DFT results

Crystal	Symmetry	Functional	Result
tetragonal Ba2GePd3Sn4	P-4m2	r²SCAN	electron occupation of the 5p subshell per tin atom 2.9; normalized first moment of the occupied Sn 5p projected density of states about E_F -2.69 eV; electron occupation of the 4s subshell per germanium atom 1.6; normalized first moment of the occupied Ge 4s projected density of states about E_F -8.29 eV; electron occupation of the 4p subshell per germanium atom 2.9; normalized first moment of the occupied Ge 4p projected density of states about E_F -3.41 eV
monoclinic GdO3V	Pc	r²SCAN+U	electron occupation of the 5d subshell per gadolinium atom 1.1; occupied Gd 5d band center relative to the valence band maximum -5.07 eV; electron occupation of the 4f subshell per gadolinium atom 7.1; occupied Gd 4f band center relative to the valence band maximum -5.59 eV; electron occupation of the 3d subshell per vanadium atom 3.1; occupied V 3d band center relative to the valence band maximum -2.92 eV
Y6Pt2Te3Se	C2/m	r²SCAN+rVV10	electron occupation of the 4d subshell per yttrium atom 2.0; normalized first moment of the occupied Y 4d projected density of states about E_F -2.96 eV; electron occupation of the 5d subshell per platinum atom 8.9; normalized first moment of the occupied Pt 5d projected density of states about E_F -3.82 eV; electron occupation of the 5s subshell per tellurium atom 1.7; normalized first moment of the occupied Te 5s projected density of states about E_F -12.12 eV
rhombohedral Au2La3Rh7	R-3m	r²SCAN	electron occupation of the 5d subshell per lanthanum atom 2.1; normalized first moment of the occupied La 5d projected density of states about E_F -2.61 eV; electron occupation of the 4f subshell per lanthanum atom 0.2; normalized first moment of the occupied La 4f projected density of states about E_F -1.79 eV; electron occupation of the 4d subshell per rhodium atom 8.3; normalized first moment of the occupied Rh 4d projected density of states about E_F -2.17 eV
rhombohedral CTi2Zn	R-3m	r²SCAN	electron occupation of the 3d subshell per titanium atom 2.9; normalized first moment of the occupied Ti 3d projected density of states about E_F -2.22 eV; electron occupation of the 3d subshell per zinc atom 10; normalized first moment of the occupied Zn 3d projected density of states about E_F -7.14 eV; electron occupation of the 2p subshell per carbon atom 3.4; normalized first moment of the occupied C 2p projected density of states about E_F -3.52 eV
monoclinic Ge2Ir3Sn2	C2/m	r²SCAN	electron occupation of the 5d subshell per iridium atom 8.1; normalized first moment of the occupied Ir 5d projected density of states about E_F -2.89 eV; electron occupation of the 5s subshell per tin atom 1.4; normalized first moment of the occupied Sn 5s projected density of states about E_F -7.56 eV; electron occupation of the 5p subshell per tin atom 2.4; normalized first moment of the occupied Sn 5p projected density of states about E_F -3.77 eV
orthorhombic Ca2Ru2Zn	Immm	r²SCAN	electron occupation of the 4d subshell per ruthenium atom 7.8; normalized first moment of the occupied Ru 4d projected density of states about E_F -2.00 eV; electron occupation of the 3d subshell per zinc atom 10; normalized first moment of the occupied Zn 3d projected density of states about E_F -7.20 eV
orthorhombic CaLa2Mg2	Cmcm	r²SCAN	electron occupation of the 5d subshell per lanthanum atom 2.8; normalized first moment of the occupied La 5d projected density of states about E_F -0.94 eV; electron occupation of the 4f subshell per lanthanum atom 0.1; normalized first moment of the occupied La 4f projected density of states about E_F -0.56 eV
tetragonal NNbPtTi2	P4/mmm	r²SCAN	electron occupation of the 2p subshell per nitrogen atom 4.1; normalized first moment of the occupied N 2p projected density of states about E_F -5.78 eV
triclinic C2O6PtYb	P-1	r²SCAN	electron occupation of the 2p subshell per carbon atom 1.4; normalized first moment of the occupied C 2p projected density of states about E_F -9.92 eV; electron occupation of the 2p subshell per oxygen atom 4.4; normalized first moment of the occupied O 2p projected density of states about E_F -6.95 eV
orthorhombic FO5V3	Amm2	r²SCAN+U	electron occupation of the 3d subshell per vanadium atom 3.0; occupied V 3d band center relative to the valence band maximum -3.41 eV; electron occupation of the 2p subshell per oxygen atom 4.9; occupied O 2p band center relative to the valence band maximum -4.33 eV; electron occupation of the 2p subshell per fluorine atom 5.6; occupied F 2p band center relative to the valence band maximum -6.11 eV
Nb3Mn3Ge2Si	P-62m	r²SCAN	electron occupation of the 4d subshell per niobium atom 4.5; normalized first moment of the occupied Nb 4d projected density of states about E_F -2.41 eV; electron occupation of the 3d subshell per manganese atom 5.7; normalized first moment of the occupied Mn 3d projected density of states about E_F -2.62 eV; electron occupation of the 4s subshell per germanium atom 1.3; normalized first moment of the occupied Ge 4s projected density of states about E_F -9.72 eV
monoclinic Ga4Sn2Sr	C2/c	r²SCAN	electron occupation of the 5p subshell per tin atom 2.5; normalized first moment of the occupied Sn 5p projected density of states about E_F -3.21 eV
tetragonal Ba5O21Y8Zn4	I4/m	r²SCAN	electron occupation of the 2p subshell per oxygen atom 5.1; occupied O 2p band center relative to the valence band maximum -1.86 eV
orthorhombic O4RhSb	Pnc2	r²SCAN	electron occupation of the 4d subshell per rhodium atom 7.2; occupied Rh 4d band center relative to the valence band maximum -2.64 eV; electron occupation of the 5s subshell per antimony atom 0.7; occupied Sb 5s band center relative to the valence band maximum -9.80 eV; electron occupation of the 5p subshell per antimony atom 1.1; occupied Sb 5p band center relative to the valence band maximum -6.91 eV
triclinic Ca2CrMnO6	P-1	r²SCAN+U	electron occupation of the 3d subshell per manganese atom 4.8; occupied Mn 3d band center relative to the valence band maximum -4.42 eV; electron occupation of the 3d subshell per chromium atom 4.0; occupied Cr 3d band center relative to the valence band maximum -3.40 eV; electron occupation of the 2p subshell per oxygen atom 5.1; occupied O 2p band center relative to the valence band maximum -2.92 eV
tetragonal Rh2Y4Zn	P4/mmm	r²SCAN	electron occupation of the 4d subshell per yttrium atom 2.1; normalized first moment of the occupied Y 4d projected density of states about E_F -2.06 eV; electron occupation of the 4d subshell per rhodium atom 8.4; normalized first moment of the occupied Rh 4d projected density of states about E_F -2.59 eV; electron occupation of the 3d subshell per zinc atom 9.9; normalized first moment of the occupied Zn 3d projected density of states about E_F -7.55 eV
monoclinic Ba2Pd2Sb	C2/c	r²SCAN+rVV10	electron occupation of the 5p subshell per barium atom 6.0; normalized first moment of the occupied Ba 5p projected density of states about E_F -13.69 eV; electron occupation of the 4d subshell per palladium atom 9.6; normalized first moment of the occupied Pd 4d projected density of states about E_F -2.58 eV; electron occupation of the 5s subshell per antimony atom 1.7; normalized first moment of the occupied Sb 5s projected density of states about E_F -9.30 eV
LaMgNiSi2	I-4m2	r²SCAN	electron occupation of the 3p subshell per silicon atom 3.3; normalized first moment of the occupied Si 3p projected density of states about E_F -2.83 eV
tetragonal Ir3RhSi4Y2	P-4m2	r²SCAN	electron occupation of the 3p subshell per silicon atom 2.8; normalized first moment of the occupied Si 3p projected density of states about E_F -4.55 eV
rhombohedral BaNi	R-3m	r²SCAN+rVV10	electron occupation of the 5p subshell per barium atom 6.0; normalized first moment of the occupied Ba 5p projected density of states about E_F -14.01 eV; electron occupation of the 3d subshell per nickel atom 9.0; normalized first moment of the occupied Ni 3d projected density of states about E_F -1.73 eV
orthorhombic Au9Ca2SnZn2	C222	r²SCAN	electron occupation of the 5p subshell per tin atom 3.2; normalized first moment of the occupied Sn 5p projected density of states about E_F -4.46 eV
Cs4Y3USe8	R-3m	r²SCAN+rVV10	electron occupation of the 5p subshell per cesium atom 6.0; occupied Cs 5p band center relative to the valence band maximum -10.24 eV; electron occupation of the 4d subshell per yttrium atom 1.7; electron occupation of the 6d subshell per uranium atom 2.0; electron occupation of the 5f subshell per uranium atom 3.1; occupied U 5f band center relative to the valence band maximum -0.47 eV
cubic InNi4Sc	F-43m	r²SCAN	electron occupation of the 3d subshell per scandium atom 2.0; normalized first moment of the occupied Sc 3d projected density of states about E_F -2.52 eV; electron occupation of the 3d subshell per nickel atom 8.9; normalized first moment of the occupied Ni 3d projected density of states about E_F -1.98 eV; electron occupation of the 5s subshell per indium atom 1.3; normalized first moment of the occupied In 5s projected density of states about E_F -6.85 eV
orthorhombic BBa2HN2	Pnma	r²SCAN	electron occupation of the 1s subshell per hydrogen atom 1.6; occupied H 1s band center relative to the valence band maximum -1.35 eV
orthorhombic BPt3	P2221	r²SCAN	electron occupation of the 5d subshell per platinum atom 8.9; normalized first moment of the occupied Pt 5d projected density of states about E_F -3.53 eV; electron occupation of the 2p subshell per boron atom 2.5; normalized first moment of the occupied B 2p projected density of states about E_F -5.43 eV
tetragonal Al2SrZn2	I4/mmm	r²SCAN	electron occupation of the 3d subshell per zinc atom 9.9; normalized first moment of the occupied Zn 3d projected density of states about E_F -7.47 eV; electron occupation of the 3p subshell per aluminum atom 2.9; normalized first moment of the occupied Al 3p projected density of states about E_F -2.75 eV
monoclinic C14H15BrN2O4	P21	r²SCAN+rVV10	electron occupation of the 2p subshell per nitrogen atom 3.2; occupied N 2p band center relative to the valence band maximum -3.69 eV; electron occupation of the 4p subshell per bromine atom 5.0; occupied Br 4p band center relative to the valence band maximum -2.08 eV
trigonal Ce6S14Si2Ti	P3	r²SCAN	electron occupation of the 5d subshell per cerium atom 1.7; electron occupation of the 4f subshell per cerium atom 1.2; occupied Ce 4f band center relative to the valence band maximum -0.49 eV; electron occupation of the 3d subshell per titanium atom 2.7; occupied Ti 3d band center relative to the valence band maximum -2.15 eV; electron occupation of the 3p subshell per silicon atom 2.1
C10H10F6O	P-1	r²SCAN+rVV10	electron occupation of the 2p subshell per carbon atom 2.6; occupied C 2p band center relative to the valence band maximum -4.90 eV; electron occupation of the 1s subshell per hydrogen atom 0.7; occupied H 1s band center relative to the valence band maximum -4.44 eV; electron occupation of the 2p subshell per oxygen atom 4.6; occupied O 2p band center relative to the valence band maximum -3.11 eV
tetragonal AuMg3Rh2	P4/mmm	r²SCAN	electron occupation of the 4d subshell per rhodium atom 8.9; normalized first moment of the occupied Rh 4d projected density of states about E_F -1.86 eV; electron occupation of the 5d subshell per gold atom 9.8; normalized first moment of the occupied Au 5d projected density of states about E_F -5.09 eV
monoclinic GeInS4Y	P21	r²SCAN+rVV10	electron occupation of the 4p subshell per germanium atom 2.2; electron occupation of the 3p subshell per sulfur atom 4.6; occupied S 3p band center relative to the valence band maximum -2.79 eV